Computed values

With r²SCAN+rVV10, we obtain for one Sr atom on free-standing monolayer 1T-TiS2 with one S vacancy in the upper face (remark: this method missed its lab check) an E_bind at the most favourable binding site, free-atom reference, positive when bound of 4.75 eV, a transition-state energy for penetration relative to the free atom of -1.43 eV, an energy at the most stable site relative to bulk Sr of -2.77 eV, a saddle-point energy for Sr permeation through the sheet, relative to bulk Sr of 0.55 eV, a ΔE_min (ref. adatom on pristine sheet) of 0.24 eV and an energy of the penetration transition state referenced to the adatom on the pristine sheet of 3.56 eV.
Calculations on the reaction CHCHCCHCHCHCO* → CHCHCHCCHCH* + CO* on Rh(100) with harmonic transition-state theory on r²SCAN+rVV10//rev-vdW-DF2 (remark: the same calculation in rev-vdW-DF2 missed its lab check on barriers) yield a lg(k_fwd/s⁻¹) at 200 °C of 3.4, a lg(k_fwd/s⁻¹) at 300 °C of 5.2, a lg(k_fwd/s⁻¹) at 400 °C of 6.5 and a lg(k_rev/s⁻¹) at 300 °C, site-normalised, unit coverages of 0.9.
Calculations on the Al_{Hf}-Ta_{Hf} associate in ferroelectric orthorhombic HfO2 (charge +1, spin 1/2, about C1 symmetry, nucleus: Hf with 7 O at 2.01 to 2.33 Å, 2.33 Å from the atom with the most spin) with PBEsol on HSE06 geometries (remark: the electron may be partly the host's own; the isotropic part lacks core polarization) yield a ¹⁷⁷Hf isotropic hyperfine parameter a_iso of -6.49 MHz and a ¹⁷⁷Hf dipolar HFC A_dip (A∥ = A_iso + 2A_dip) of -0.24 MHz.
With RPBE on rescaled rev-vdW-DF2 geometries, we obtain for subsurface interstitial S under the Pt(111) surface (2.1 S atoms/nm², most stable site up to 2.15 Å deep) (remark: the same calculation in rev-vdW-DF2 missed its lab check on pure metals) a S absorption energy relative to H2S(g) − H2(g) (negative if exothermic) of 1.11 eV and a ΔE relative to on-surface S of 2.66 eV.